AsGeO6Y(10-11) surface (#149) by DFT-r2SCAN -> surface energy per unit area 1.19 J/m²
As3Hg2Mo2PSe4 (#6) by r2SCAN+rVV10 -> elastic shear modulus 22 GPa, modulus of elasticity in tension 55 GPa
KTlGa2Te3 (P2/m), (131) surface by r2SCAN+rVV10 -> IP 4.47 eV
La2LiO6V (#2), temperature: 300 by DFT-HSE06 -> highest principal lattice thermal conductivity at 300 K from the Peierls–Boltzmann equation with the HSE06 hybrid functional 4.65 W/(m K), isotropic average of κl at 300 K in the absence of isotopic disorder (HSE06 Boltzmann transport calculation) 3.59 W/(m K), relative weight of the four-phonon channel in the scattering of phonons that carry heat, from HSE06-based Boltzmann transport at 300 K 6.0 %, cutoff MFP giving half of the total lattice thermal conductivity at 300 K by the BTE with the HSE06 hybrid functional 16.7 nm, lattice thermal conductivity κa at 300 K (Boltzmann transport, HSE06 hybrid functional) 4.33 W/(m K), κ_lat along the b axis at 300 K from the phonon Boltzmann equation in HSE06 4.36 W/(m K)
Cu2HgSiTe4 (#82) by strained cells' stresses (r2SCAN) -> longitudinal elastic constant supplied to AMSET 84 GPa
As2GaKZn (#62) by HSE06+D3 -> calculated energy gap 0.80 eV
VO(OH) (Cmc21) by r2SCAN+rVV10 -> site magnetic moment (max.) 1.46 Bohr magnetons, magnetization 0.00 T, ferromagnetic stabilization energy relative to the lowest competing magnetic order -16 meV per magnetic atom
LiCaTiWO6 (R3) by r2SCAN+rVV10 -> ΔEf -2.88 eV per atom